Simulation summary

Tris(dimethylamino)(methyl)silane adsorbed on methyl-terminated amorphous SiO₂ with residual OH (2.8 Si-CH₃ and 1.4 OH per nm²), a model of SiOCH (1.45 nm² periodic slab model) was studied in r2SCAN+rVV10 (remark: one patch of a glass that a learned potential made; the slab may have a lower form), where its shortest distance from the molecule's N to the surface's H equals 1.67 Å and its net Bader charge of the adsorbed molecule equals 0.08 e. Within B3LYP-D4/C-PCM, the second intermediate in the aqueous cleavage of the Ga-O bond of [Ga(OH)3-OSi(OH)3]⁻ (a cluster model of a silicate of Ga) by H2O2 (keeping its O-O bond) (3 further explicit waters, etchant at 1 mol/L, a path on which the metal first binds the new group; at this point: with the bond whole and a new group other than water on the metal) is found to have a Ga-O distance (bond to the leaving group) of 2.273 Å. the reaction CH3O* → HCHO* + H* on Al/Co-terminated CoAl(110) was studied in RPBE//rev-vdW-DF2, where its activation barrier from the adsorbed reactant equals 0.86 eV. water-induced Ge–H scission in GeH₃-H under aqueous conditions (adduct-free direct route in pure H₂O, 3 explicit waters in addition to the reactants) was studied in PBE0-D3(BJ)/SMD//B3LYP-D4 (remark: this method missed its lab check), where its Gibbs energy of the reactant complex relative to the separated reactants (25 °C) equals 17.0 kJ/mol, its Gibbs energy of the transition state relative to the separated reactants (Ge-O forms, Ge-H breaks and 4 H transfers, 25 °C) equals 175.0 kJ/mol and its Gibbs energy of the product complex relative to the separated reactants (25 °C) equals 20.7 kJ/mol.